Simulation summary

Task: estimate the r2SCAN+rVV10 result for a free-standing (001) film of 6 cation layers cut from tetragonal (P42/nmc) Hf0.5Zr0.5O2 (indexed on a 3.6 × 3.6 × 5.2 Å cell, Hf and Zr in alternate planes, 1×2 cell, bare) (remark: not checked against measurements).
Answer: energy of the parent bulk crystal relative to the bulk monoclinic (P21/c) phase 94.5 meV per cation

Q: What does r2SCAN+rVV10 give for a freestanding HfO₂ membrane with (011) faces and 8 cation layers, derived from the polar oIII polymorph (Pca2_1) (pristine surfaces, polar along [001], lateral lattice parameters relaxed, initial cell areas, faces identified by the initial polarization) (remark: not checked against measurements)?
A: The energy of the parent bulk crystal relative to the bulk monoclinic (P21/c) phase is 44.8 meV per cation.